Calculated properties

* Cu2InGaO4 in No. 164, +2.4% (0001) biaxial strain, out-of-plane dimension fixed: r²SCAN+rVV10 computed energy band gap 0.42 eV
* SrBaTi2O6 in No. 123, +2% (001) biaxial strain, out-of-plane dimension fixed: PBE0 computed energy band gap 3.92 eV; vs experiment: Ba0.5Sr0.5TiO3 (alloy, Pm-3m): optical gap 3.2 eV (film, spin-coated at 8000 rpm on Si, annealed at 850 C, Tauc plot from reflectance)
* W2Mo2S3Se5 in No. 156, 4 GPa: GFN1-xTB (tight binding) computed energy band gap 0.86 eV
* cesium bisulfate in No. 14, -0.5% equibiaxial strain in (100): HSE06@PBE computed energy band gap 7.21 eV